First-principles data

With DFT (LDA), we obtain for the (101̄0) Sc₃Pt₂ surface (P3̄m1) (11.8 Å film) an electronic DOS in a window of about ±0.2 eV centered on the Fermi energy of 0.865 states/eV per atom. Calculations on the (100) ScZrTi₂P₂ surface (I4mm) (3.7 Å film) with HSE12s yield an electronic DOS in a window of about ±0.2 eV centered on the Fermi energy of 1.206 states/eV per atom. With DFT-HSE06, we obtain for the (101̄1) ScCo₆Ge₄Si₂ surface (P6/mmm) (11.2 Å film) an electronic DOS in a window of about ±0.2 eV centered on the Fermi energy of 0.324 states/eV per atom. With vdW-DF2, we obtain for the (010) Ag₅Sn surface (Cmmm) (12.1 Å film) an electronic DOS in a window of about ±0.2 eV centered on the Fermi energy of 0.392 states/eV per atom. Calculations on the (100) surface of WCo2Pt (I-4m2) (9.1 Å film) with DFT (LDA) yield an electronic DOS in a window of about ±0.2 eV centered on the Fermi energy of 1.363 states/eV per atom, a DOS spin polarization near EF of -35.49 % and a largest local spin magnetic moment μ_spin of 1.490 μB. Calculations on the (101̄1) Pt₄Cu surface (R3̄m) (4.7 Å film) with DFT-r2SCAN (remark: doubtful: the cells may differ in a second way, such as a distortion that only some of them made, so their differences needn't come from the stated change) yield an electronic DOS in a window of about ±0.2 eV centered on the Fermi energy of 1.244 states/eV per atom. With optB88-vdW, we obtain for the (110) Au₄Sn₂Bi₃ surface (C2/m) (7.9 Å film) an electronic DOS in a window of about ±0.2 eV centered on the Fermi energy of 0.364 states/eV per atom. Calculations on the (112̄0) AlB2-type MoB₂ surface (4.5 Å film) with optB86b-vdW yield an electronic DOS in a window of about ±0.2 eV centered on the Fermi energy of 0.583 states/eV per atom. With SG4, we obtain for the (112̄0) TiCu₂Al₄ surface (R3m) (5.6 Å film) an electronic DOS in a window of about ±0.2 eV centered on the Fermi energy of 0.536 states/eV per atom. Calculations on the (10-10) surface of D019 WIr3 (P63/mmc) (19.0 Å film) with DFT-PBEsol (remark: doubtful) yield an electronic DOS in a window of about ±0.2 eV centered on the Fermi energy of 0.658 states/eV per atom. Calculations on the (010) TiNbMo₄ surface (Cmmm) (14.3 Å film) with DFT-HSE06 (remark: doubtful) yield an electronic DOS in a window of about ±0.2 eV centered on the Fermi energy of 0.912 states/eV per atom. With r²SCAN+SOC, we obtain for the (100) PdAu surface (Pmma) (7.0 Å film) an electronic DOS in a window of about ±0.2 eV centered on the Fermi energy of 0.814 states/eV per atom. With r²SCAN+rVV10, we obtain for the (100) MgLa₂Y surface (I4̄m2) (12.3 Å film) an electronic DOS in a window of about ±0.2 eV centered on the Fermi energy of 1.347 states/eV per atom. Calculations on the (001) Ti₂Au surface (I4/mmm) (5.6 Å film) with DFT-HSE06 yield an electronic DOS in a window of about ±0.2 eV centered on the Fermi energy of 1.836 states/eV per atom. Calculations on the (001) Ir₈Rh₂Co surface (C2/m) (11.6 Å film) with r²SCAN+rVV10 yield an electronic DOS in a window of about ±0.2 eV centered on the Fermi energy of 1.120 states/eV per atom, a DOS spin polarization near EF of -7.11 % and a largest local spin magnetic moment μ_spin of 2.030 μB. Calculations on the (001) surface of MgSc3In (Cmcm) (4.6 Å film) with vdW-DF-cx yield an electronic DOS in a window of about ±0.2 eV centered on the Fermi energy of 1.490 states/eV per atom.